compound  system  theory  remark  ¹¹⁵In nuclear quadrupole coupling constant (C_Q) [MHz]
InGaZnO4 (amorphous)  In atom (bonded to 5 O at 2.11 to 2.26 Å), no defects, quench #7  r2SCAN with semicore states  such values missed their lab check, which had only other elements; a learned potential made the glass  -99